Computed values

The reaction [C5H13O2Si]* + Ru(tmm)(CO)3 → [C5H13O2Si]Ru(tmm)(CO)2* + CO (Ru(tmm)(CO)3 = tricarbonyl(trimethylenemethane)ruthenium) at a full inhibitor layer of trimethoxy(propyl)silane (bound by Si(nPr)(OMe)3 → SiC5H13O2* + CH2O* + ½ H2; 2.0 per nm²) on clean Mo(110) (cell footprint 1.54 nm², gas pressure set to 10 Pa) was studied in transition-state theory on optB88-vdW//r2SCAN+rVV10 (remark: not checked against measurements; from a constrained structure, not a true saddle; the final products' energy is unknown; with estimated vibrations), where its log10 of the net rate per site in s⁻¹, ignoring competing reactions (150 °C) equals -16.2, its log10 of the net rate per site in s⁻¹, ignoring competing reactions (250 °C) equals -13.7 and its log10 of the net rate per site in s⁻¹, ignoring competing reactions (350 °C) equals -11.9.
Within RPBE, atomic H adsorbed on bare Cu(100) (coverage 0.99 per nm²) is found to have a shortest bond from adsorbate H to surface Cu of 1.91 Å.
Within r2SCAN+rVV10, AlHMe2 adsorbed on Si0.5Ge0.5(100)-(2×1), with one H on each dimer atom (undissociated, 0.82 molecules/nm²) (remark: one random arrangement of the alloy) is found to have a deformation energy of the surface of 0.03 eV, a deformation energy of the adsorbate of 0.02 eV, an interaction energy of the deformed adsorbate and surface of -0.76 eV and a nonlocal dispersion term of the adsorption energy of -0.32 eV.
An O atom (bonded to 4 In at 2.10 to 2.25 Å) in amorphous In-Ga oxide (In:Ga = 1:1) (defect-free, quenched sample 1) was studied in LAK on r2SCAN geometries (remark: such values missed their lab check; a learned potential made the glass), where its quadrupole coupling C_Q of ¹⁷O equals -1.82 MHz.
Within r2SCAN+rVV10, a substrate-free ZrO2 film 5 cation layers thick, cut parallel to the (011) plane of the non-polar Pbcn crystal (indices based on a 5.0 × 5.6 × 5.2 Å unit cell, bare surfaces) (remark: not checked against measurements; the Pbcn crystal isn't quite a minimum; it may have no barrier to the lower form; only metastable) is found to have a mean cation Bader charge in cation layer 1 (counted from the surface, mean of both faces) of 2.57 e, a mean cation Bader charge in cation layer 2 (counted from the surface, mean of both faces) of 2.65 e and a mean cation Bader charge in cation layer 3 (counted from the surface, mean of both faces) of 2.68 e.
Fluorine in an interstitial position in orthorhombic silicon carbodiimide nitride (#41) was studied in r2SCAN (remark: the guest may have taken a host atom's site), where its Bader charge of the F atom (defect charge 0) equals -0.88 e.
the gas-phase reaction [Ca(acac)2]2 → 2 Ca(acac)2 (acac: acetylacetonato) was studied in a collision-limit estimate on PBE0-D3(BJ) (remark: not checked against measurements), where its log10 of an upper bound on the high-pressure rate constant in s⁻¹ (200 °C) equals 1.1, its log10 of an upper bound on the high-pressure rate constant in s⁻¹ (300 °C) equals 4.3 and its log10 of an upper bound on the high-pressure rate constant in s⁻¹ (400 °C) equals 6.5.
An ordered monolayer of the carboxylic acid C9H18O2 (R-COOH → RCOO* + H*, R = octyl, H* on a surface anion) on bare (001)-oriented monoclinic WO3 surface (1.84 molecules/nm², 1 per cell) was studied in optB88-vdW on rev-vdW-DF2 geometries (remark: not checked against measurements; protons moved, so the layer isn't quite the equation's product), where its reaction energy per molecule (from the uncoated surface and the gas, negative if favourable) equals -2.13 eV.
Within r2SCAN+rVV10, a free-standing (011) slab of monoclinic (P21/c) Hf0.5Zr0.5O2 with 8 cation layers (alternating Hf and Zr planes, 1 O replaced by NH per 38 Å² cell on each surface) (remark: not checked against measurements; sensitive to the arrangement of H) is found to have an effective coordination number in cation layer 7 (counted from the face with the higher vacuum level) of 6.3 and an effective coordination number in cation layer 8 (counted from the face with the higher vacuum level) of 5.2.
An O atom (bonded to 2 In, 1 Ga and 1 Zn; 3.42 Å from the defect) at an O vacancy (charge 0; the missing O was bonded to 2 Ga and 1 Zn; nearest metals Ga at 2.3 Å, Zn at 2.7 Å, Ga at 3.1 Å, Ga at 3.2 Å and Zn at 3.5 Å) in glassy InGaZnO4 was studied in r2SCAN (remark: such values missed their lab check; a learned potential made the glass; includes a lasting rearrangement of the glass), where its quadrupole coupling C_Q of ¹⁷O equals -3.34 MHz and its field-gradient asymmetry η equals 0.82.
C on O's site in alpha-Al2O3 (R-3c) (charge +1, spin 1/2, about C1 symmetry, nucleus: Al with 5 O at 1.81 to 2.06 Å, 2.41 Å from the atom with the most spin) was studied in r2SCAN on HSE06 geometries (remark: this charge is never the stable one), where its quadrupole coupling eQVzz/h of ²⁷Al equals 5.56 MHz and its net spin on the atom (in its Voronoi cell) equals 0.038 electrons.
Within harmonic transition-state theory on optB88-vdW//rev-vdW-DF2, the reaction Co(EtCp)2* + H* → Co(EtCp)* + EtCpH* on Si-terminated CoSi2(111) (EtCpH: 1-ethylcyclopentadiene) (remark: the same calculation in rev-vdW-DF2 missed its lab check on barriers; the path may rise further; only an estimate, as no saddle converged) is found to have a log10 of the forward rate constant in s⁻¹ (200 °C, per site at unit coverages) of -8.6, a log10 of the forward rate constant in s⁻¹ (300 °C, per site at unit coverages) of -4.7, a log10 of the forward rate constant in s⁻¹ (400 °C, per site at unit coverages) of -2.0 and a log10 of the backward rate constant in s⁻¹ (300 °C, per site at unit coverages) of -13.0.
A triangular cluster of 15 Ru adatoms on the (0001) surface of hexagonal ruthenium metal (#194) (unreconstructed, monolayer-high, unfaulted stacking, 6×6 supercell, A-type step edges (square microfacets)) was studied in PBEsol, where its work function equals 4.61 eV.
Within r2SCAN+rVV10, a free-standing (111) film of 8 cation layers cut from cubic (Fm-3m) HfO2 (bare, held to its symmetry) (remark: not checked against measurements; keeps its phase only while its symmetry is held) is found to have an effective coordination number in cation layer 1 (counted from the surface, mean of both faces) of 7.0, an effective coordination number in cation layer 2 (counted from the surface, mean of both faces) of 8.0, an effective coordination number in cation layer 3 (counted from the surface, mean of both faces) of 8.0 and an effective coordination number in cation layer 4 (counted from the surface, mean of both faces) of 8.0.
the ionizing electron–CF3CH2CHF2 collision yielding a rearranged CHF2CH2 cation, neutral CF3 and 2 free electrons in the gas phase (parent molecule: 1,1,1,3,3-pentafluoropropane) was studied in PBE0-D3(BJ)//ωB97X-D3(BJ), where its thermochemical threshold energy at 0 K equals 11.61 eV.
the reaction Cu(acac)2* + H* → Cu(acac)* + Hacac* on Al-terminated θ-CuAl2(001) (Hacac: acetylacetone (enol), acac: acetylacetonate) was studied in rev-vdW-DF2 (remark: this method missed its lab check; a bond is so stretched that an adsorbate may be little more than its pieces; the barrier may be far too high, as the path may not begin at the reactant's lowest pose), where its activation barrier from the separately adsorbed reactants equals 2.09 eV.
NiCo2S4 (Fd-3m) (r2SCAN structure) was studied in PBEsol + Boltzmann transport with a constant relaxation time (remark: the same calculation in r2SCAN missed its lab check on Hall coefficients for a constant mean free path), where its ordinary weak-field Hall coefficient at 295 K (negative if electron-like) equals -0.977 ×10⁻¹⁰ m³/C.
Within r2SCAN on HSE06 geometries, silicon-site chromium in 4H-silicon carbide (#186) (4H polytype, charge -2, spin 2, on the quasi-cubic site of Si, about C3v symmetry, nucleus: C with 3 Si at 1.81 to 1.83 Å and 1 Cr at 2.07 Å, 2.07 Å from the atom with the most spin, mean of 3 alike) is found to have a net spin on the atom (in its Voronoi cell) of 0.028 electrons.
Within ωB97X-D3(BJ), gaseous GaH3(thf)⁺ (doublet, cation of: trihydrido(tetrahydrofuran)gallium) is found to have a largest H-Ga-O angle of 110 degrees.
the aqueous conversion of [TeO2(OH)4]²⁻ (octahedral, singlet) to [TeO4]²⁻ (tetrahedral, singlet) (balanced by liquid water) was studied in LC-ωPBE-D3(BJ)/SMD//B3LYP-D4 with no outer waters (remark: not checked against measurements), where its standard Gibbs energy change at 25 °C equals -13.5 kJ/mol.
an isolated pair of neutral Be and Cd atoms (lowest electronic state found, relative to the separate atoms) was studied in scalar-relativistic Hartree-Fock (remark: not checked against measurements), where its interaction energy (1.5 Å apart) equals 7.198 eV, its interaction energy (1.6 Å apart) equals 5.342 eV, its interaction energy (1.8 Å apart) equals 3.039 eV, its interaction energy (2 Å apart) equals 1.643 eV, its interaction energy (2.2 Å apart) equals 0.833 eV and its interaction energy (2.4 Å apart) equals 0.439 eV.
Within ωB97M-V//ωB97X-D3(BJ), the gas-phase dissociative ionization e⁻ + CF3CHFCF3 → i-C3F7⁺ + H + 2 e⁻ (parent molecule: 1,1,1,2,3,3,3-heptafluoropropane) is found to have a thermochemical threshold energy at 0 K of 14.25 eV.
substitutional N at the O site in a-InGaZnO with In:Ga:Zn = 5:1:3 (at the oxygen site bound to zinc at 1.91 and 1.99 Å and to indium at 2.25 Å before defect formation) was studied in HSE06 (relaxed in HSE06) (remark: a learned potential made the glass; not checked against measurements, and a related check on crystals missed; one site in one model), where its transition level below conduction band (+1/0) equals 0.17 eV, its transition level below conduction band (0/-1) equals 0.67 eV, its transition level above valence band (+1/-1) equals 1.55 eV, its transition level above valence band (+1/0) equals 1.80 eV and its transition level above valence band (0/-1) equals 1.31 eV.
Within LAK ΔSCF on r2SCAN geometries, a random atom in amorphous In-Ga-Zn oxide (In:Ga:Zn = 2:2:1) (defect-free) (remark: not checked against measurements; a learned potential made the glass) is found to have a core-level In 3d binding-energy shift (relative to its element's mean in the defect-free film, mean over 16 sites) of 0.00 eV, a core-level In 3d binding-energy shift (relative to its element's mean in the defect-free film, lowest of 16 sites) of -0.46 eV, a core-level In 3d binding-energy shift (relative to its element's mean in the defect-free film, highest of 16 sites) of 0.51 eV, a scatter (1σ) of the core-level In 3d binding-energy shift (over 16 sites) of 0.28 eV, a core-level In 3d binding-energy shift (relative to its element's mean in the defect-free film, mean over the 4 sites where it's bonded to 5 O) of 0.26 eV and a core-level In 3d binding-energy shift (relative to its element's mean in the defect-free film, mean over the 12 sites where it's bonded to 6 O) of -0.09 eV.
an extra Sb atom in amorphous Si3N4 (charge +2, mean over cells' lowest sites) was studied in r2SCAN (remark: this method missed its lab check; a learned potential made the glass; the guest binds to a flaw of the glass in some cells), where its distance from Sb to its nearest atom equals 2.09 Å.
Within HSE06 on r2SCAN+rVV10 geometries, ZrO2 with the monoclinic P21/c structure, Mg acceptors on 9.38% of the cation sublattice, O-site vacancies (4.69%) providing charge compensation (zero stress, one Zr29Mg3O61 special quasirandom structure (SQS)) (remark: not checked against measurements) is found to have a computed band gap (counting any defect levels) of 5.08 eV.
gaseous AlEt2 (name: diethylaluminium) was studied in binary-encounter-Bethe (BEB) theory on Hartree-Fock orbitals with an ωB97M-V threshold (remark: not checked against measurements), where its total electron-impact ionization cross section at 8 eV equals 0.359 Å², its total electron-impact ionization cross section at 10 eV equals 0.893 Å², its total electron-impact ionization cross section at 12 eV equals 1.57 Å², its total electron-impact ionization cross section at 15 eV equals 3.12 Å², its total electron-impact ionization cross section at 20 eV equals 6.58 Å² and its total electron-impact ionization cross section at 30 eV equals 11.2 Å².
rutile TiO2 with 1 Ti replaced by Ba and 1 oxygen vacancy in a supercell of 12 formula units (configuration: lowest energy found, geometry: stress-free, space group: P1, axes: ideal rutile with a ≤ b, single domain, 0 K, fixed strain) was studied in r2SCAN+rVV10 with PBEsol's Born charges and ε∞ (remark: this method missed its lab check; the rutile cell is probably only metastable; the rutile cell is partly reconstructed; the rutile cell can't hold a distortion that may lower it; the cell is polar, so this may be a frozen ferroelectric's response; undoped rutile TiO2 comes out much too soft), where its mean static permittivity equals 74.0, its static permittivity along a equals 57.8, its static permittivity along b equals 63.5 and its static permittivity along c equals 101.
An O atom (neighbours Ga at 1.85 Å (which has 5 O), In at 2.10 Å (5 O), In at 2.15 Å (6 O), Zn at 2.38 Å (5 O)) in amorphous mixed oxide of indium, gallium and zinc in the atomic proportions 1:1:2 (melt-quench model no. 5, without defects) was studied in r2SCAN ΔSCF (remark: not checked against measurements; a learned potential made the glass), where its core-level O 1s binding-energy shift (relative to its element's mean in the defect-free film) equals -0.15 eV.
Within transition-state theory on rev-vdW-DF2//r2SCAN+rVV10 (no better than guessing on published processes), the initial uptake of tetrakis(dimethylamido)molybdenum after the inhibitor acetic acid (100 Pa; a full layer wherever it stays) on adsorbate-free W(110) against non-crystalline Si3N4 with 4.3 NH2 and 4.3 NH per square nanometre (precursor pressure of 10 Pa) (remark: this method missed its lab check on sticking probabilities; first steps on ideal surfaces, not a film's selectivity; one patch of a glass that a learned potential made; the reference surface relaxed to a lower form; the slab has a lower form; this approach missed its lab check on selectivity; uptake on Si3N4 may be too low; uptake on W(110) is rough) is found to have a log10 of the uptake rate on W(110) over that on Si3N4 (150 °C) of -39.4, a log10 of the uptake rate on W(110) over that on Si3N4 (250 °C) of -32.5 and a log10 of the uptake rate on W(110) over that on Si3N4 (350 °C) of -27.8.
Within LAK on r2SCAN geometries, an H atom (neighbours Zn at 1.65 Å (which has 3 O), In at 2.04 Å (5 O); nearest O at 2.54 and 2.66 Å) at interstitial H (charge -1; as H on metal; nearest metals Zn at 1.7 Å, In at 2.0 Å, Zn at 2.4 Å, Zn at 3.1 Å and Ga at 3.3 Å) in amorphous In-Ga-Zn oxide (In:Ga:Zn = 1:1:4) (remark: such values missed their lab check, which had only other elements; a learned potential made the glass; usually not the lowest form at this charge) is found to have a quadrupole coupling C_Q of ²H of 0.055 MHz and a field-gradient asymmetry η of 0.40.
the surface reaction CH3CH(ads) → CH2CH(ads) + H(ads) on ScSi(010) with mixed Sc/Si termination (c < a < b) was studied in rev-vdW-DF2 (remark: this method missed its lab check), where its activation barrier from the adsorbed reactant equals 0.48 eV.